DFT results

formula & symmetry & theory & remark & surface energy [J/m²] \\
\hline
Br$_{2}$Yb(011) slab & Pnnm, No. 58 & r²SCAN & may be polar & 1.17 \\